Simulation summary

crystal; system; functional; bond length F-Mg [Å]
fluorinated MgO(111), with 13.1 bridging F per nm²; "surface F atom (bonded to 3 Mg; level with the surface's top heavy atom; one of 12 alike)"; r2SCAN+rVV10; 1.96